Compound  System  Functional  Remark  ¹¹⁵In NQCC (C_Q) [MHz]
amorphous InGaZnO4 (cooled at 3 K/ps)  In atom (bonded to 6 O at 2.08 to 2.41 Å), defect-free, quenched sample 7  r2SCAN with semicore states  such values missed their lab check, which had only other elements; a learned potential made the glass  -90